HSE06 hybrid DFT predicts that an O vacancy with added F near the interface of amorphous La2O3 on amorphous SiO2 (2.4 Å into the amorphous La2O3 from interface 1) (remark: one site in one model; shallow levels aren't counted; includes a wider rearrangement of the stack) has an energetically favored charge state with the Fermi level at the top of the valence band of amorphous La$_2$O$_3$ of 1 e and a stable charge state at the CBM of amorphous La$_2$O$_3$ of -1 e.